{"formula": "c-Si", "case": "complex of fluorine at an interstitial site and oxygen at an interstitial site, net spin 1 μB at charge 0 and 0 μB at charge -1, in a metastable form at charge -1", "xc": "HISS", "remark": "one charge is never the lowest (negative U); one charge would lose its carrier to a band; such values missed their lab check", "vertical photoionisation energy for electron release from charge state -1 [eV]": 0.08, "classical (Franck-Condon) emission energy for radiative hole capture at charge -1 [eV]": 1.34}
{"formula": "amorphous InGaZnO₄ with a low mass density of 4.75 g cm⁻³", "case": "nearest metal to an H on metal at an O vacancy holding one H (charge +1)", "xc": "HSE06 on r2SCAN geometries", "remark": "such values missed their lab check; a learned potential made the glass; some sites include a lasting rearrangement of the glass", "absolute ⁷¹Ga C_Q (mean of 13 sites where that metal is Ga) [MHz]": 17.2, "smallest absolute ⁷¹Ga NQCC (C_Q) across 13 sites where that atom is Ga [MHz]": 8.3, "upper end of the range of unsigned ⁷¹Ga quadrupole couplings C_Q at 13 such gallium sites [MHz]": 23.0, "SD (1σ) of absolute ⁷¹Ga C_Q values (13 Ga sites) [MHz]": 4.2}
{"formula": "α-cristobalite SiO2(101) with 4.9 single silanols per nm²", "case": "reaction O-H* + ScCp3 → O-Sc(C5H5)2* + CpH (first ligand exchange), 1.63 nm² cell", "xc": "HSE06-D3(BJ)//r2SCAN+rVV10", "calculated thin-slab E_g including surface states prior to reaction [eV]": 7.75, "position of the slab's highest filled level on the vacuum scale prior to the reaction step [eV]": -9.20, "pre-reaction slab LUMO (vs. vacuum) [eV]": -1.44, "calculated band gap of the thin slab after the reaction step (surface states included, any gas-phase product removed) [eV]": 4.27, "top of the slab's occupied states referenced to vacuum after the step once any gaseous product has left [eV]": -6.05, "slab ε_LUMO referenced to the vacuum level (after the step, any evolved gas removed) [eV]": -1.78}
{"formula": "amorphous In-Ga-Zn oxide (In:Ga:Zn = 1:3:6)", "case": "In atom (neighbours O at 2.13, 2.14, 2.19 and 2.22 Å; nearest metal Zn at 3.23 Å; 2.28 Å from the defect) with the most spin in its sphere at an O vacancy holding one H (charge 0; as H on metal; the missing O was bonded to 3 In and 1 Zn; nearest metals Zn at 2.3 Å, In at 2.3 Å, In at 2.3 Å, In at 2.6 Å and In at 3.0 Å)", "xc": "DFT (r2SCAN)", "remark": "not checked against measurements; a learned potential made the glass; it may ionize in a larger cell; this method's Ga and In couplings were 30 to 70% too small in two measured radicals; the isotropic part lacks core polarization; this form is never the stable one in HSE06", "isotropic hyperfine interaction with the indium-115 nucleus [MHz]": 4517, "¹¹⁵In hyperfine interaction along the principal axis of weakest coupling [MHz]": 4487, "¹¹⁵In HFCC (intermediate-magnitude principal component) [MHz]": 4490, "principal hyperfine parameter A_ii of ¹¹⁵In (largest in magnitude) [MHz]": 4573}
{"formula": "Ru", "sg": "P6₃/mmc", "case": "pair of boron and hydrogen interstitials, 96-site supercell", "xc": "DFT (r2SCAN)", "distance between the boron and hydrogen atoms in the most energetically favorable arrangement found [Å]": 4.26}
{"formula": "HfCl₂I₂ + HI → HfClI₃ + HCl (gas-phase protonolysis)", "xc": "ωB97X-D3(BJ)", "activation entropy ΔS‡ at 298 K and 1 bar for the singlet pathway from isolated reactants [J/(mol K)]": -143.6, "ZPE(TS) − ΣZPE(isolated reactants) for the singlet path [kJ mol⁻¹]": -3.0}
{"formula": "monoclinic HfO2", "sg": "P21/c", "case": "Ta on Hf's site next to interstitial N, charge +1, spin 1/2, about C1 symmetry, nucleus: O with 1 Ta at 2.00 Å and 2 Hf at 2.09 to 2.14 Å, 2.93 Å from the atom with the most spin", "xc": "hybrid DFT (HSE06)", "remark": "this charge is never the stable one", "isotropic hyperfine interaction with the oxygen-17 nucleus [MHz]": -4.47, "¹⁷O dipolar hyperfine coupling T (A∥ = a_iso + 2T) [MHz]": -2.94, "net spin within the atom's Voronoi cell [electrons]": 0.013, "PAW-sphere s spin population of the atom [electrons]": 0.001, "PAW-sphere p spin population of the atom [electrons]": 0.012}
{"formula": "α-Al2O3", "sg": "R-3c", "case": "Mg on Al's site next to interstitial H, net spin 0 μB at charge 0 and 1 μB at charge -1, in a metastable form at charge 0", "xc": "HISS", "remark": "one charge is never the lowest (negative U); one vibration describes it poorly; from an extrapolated curve; such barriers missed their lab check, and real ones can be far lower", "classical barrier for electron capture at charge state 0 (configuration-coordinate diagram) [eV]": 0.52, "E_b (Marcus), electron capture, q = 0 [eV]": 0.29}
{"formula": "Pt", "sg": "Fm3̄m", "case": "crystal surface cut parallel to the (11 1̄ 1) plane, unreconstructed, vicinal to (100)", "xc": "r2SCAN+rVV10 on rescaled PBEsol geometries", "remark": "not checked against measurements", "workfunction [eV]": 5.76}
{"formula": "clean 4H-SiC(112̄0) surface", "case": "S atom (in C2H5S; bonded to C, and to Si of the surface) of reacted EtSH (split into C2H5S (on Si) and H (on C)), coverage 0.93 per nm²", "xc": "r2SCAN on r2SCAN+rVV10 geometries", "remark": "other products may be lower", "ground-state partial charge on S from Bader analysis [e]": -0.69, "QTAIM charge of S in the presence of the core hole, including the hole's charge [e]": -0.38, "extra electrons in the adsorbate's Bader volumes with the core hole relative to the ground state (overestimate of charge transfer)": 0.29}
{"formula": "clean NiSi(010) slab (Miller indices referred to the Pnma cell with b shortest)", "case": "surface Si atom (bonded to 4 Ni and Si, and to N of the adsorbate; 0.1 Å above the adsorbate-free surface's top heavy atom; one of 2 alike) beside reacted Ta(NMe2)5 (split into C8H24N4Ta (on Ni and Si) and C2H6N (on Ni and Si)), coverage 0.44 per nm²", "xc": "r2SCAN+rVV10", "remark": "the thin slab distorts; the surface is metastable, as it has a lower form; other products may be lower", "d_min(Si–Ni) [Å]": 2.25, "longest Si–Ni bond length [Å]": 2.46, "Si–Si bond length [Å]": 2.58, "Si–N bond length to the adsorbate [Å]": 1.83}
{"formula": "WC", "sg": "P6̄m2", "case": "vacancy-assisted iron migration, on C's site, paired with a vacancy of C", "xc": "DFT (r2SCAN)", "remark": "not checked against measurements; an upper bound; a lower path may be missing; activation energies built on it missed their lab check", "migration barrier within the (001) plane [eV]": 3.56, "highest transition-state energy among the impurity hops, referenced to the ground-state impurity–vacancy complex [eV]": 1.40}